Simulation summary

EAM (force field) gives WPt2 (space group Immm) a lowest q = 0 optical phonon frequency ν_opt (minus sign if imaginary) of 64.50 cm-1.
vdW-DF-cx gives FMgSe (space group C2/m) a lowest q = 0 optical phonon frequency ν_opt (minus sign if imaginary) of 90.41 cm-1.
r²SCAN gives AuCCrSc2 (space group P4/mmm) (at 4 gigapascals) a lowest q = 0 optical phonon frequency ν_opt (minus sign if imaginary) of 81.04 cm-1.
PBEsol predicts that zinc hexafluorosilicate (space group R-3) has a lowest q = 0 optical phonon frequency ν_opt (minus sign if imaginary) of 114.5 cm-1, a mean electronic dielectric constant ε_∞ of 2.190, a n_avg (long-wavelength limit, mean over directions) of 1.480 and a n_e − n_o of 0.006.
HSE06 gives AuHg3Pt2 (space group P4/mmm) (at 3 gigapascals) a lowest q = 0 optical phonon frequency ν_opt (minus sign if imaginary) of 35.44 cm-1.
HSE12s gives Ag2HgGeS3Se (space group Cm) a lowest q = 0 optical phonon frequency ν_opt (minus sign if imaginary) of 29.15 cm-1.
Stillinger-Weber (force field) gives Cd3HgTe4 (space group R3m) (at 2 gigapascals) a lowest q = 0 optical phonon frequency ν_opt (minus sign if imaginary) of 31.69 cm-1.
r²SCAN predicts that ZnHgSe2 (space group Cm) (+1% uniaxial strain along [001]) has a lowest q = 0 optical phonon frequency ν_opt (minus sign if imaginary) of 16.74 cm-1.
r²SCAN predicts that Ba2La2Ag2SeS5 (space group Cm) (on the lattice of Sr2La2Ag2SeS5) has a lowest q = 0 optical phonon frequency ν_opt (minus sign if imaginary) of 22.26 cm-1, a mean electronic dielectric constant ε_∞ of 6.241 and a n_avg (long-wavelength limit, mean over directions) of 2.498.
PBEsol gives Cl6FrKTi (space group F-43m) a lowest q = 0 optical phonon frequency ν_opt (minus sign if imaginary) of 24.98 cm-1, a mean electronic dielectric constant ε_∞ of 3.364, a n_avg (long-wavelength limit, mean over directions) of 1.834 and a n_e − n_o of 0.000.
rVV10 predicts that 1T-platinum disulfide (under +3.38% shear between [1-100] and [0001]) has a lowest q = 0 optical phonon frequency ν_opt (minus sign if imaginary) of 273.2 cm-1.
r²SCAN predicts that K2MgNa2P4Zn3 (space group Fmm2) (uniaxial strain ε = +2% along [100]) has a lowest q = 0 optical phonon frequency ν_opt (minus sign if imaginary) of 93.52 cm-1.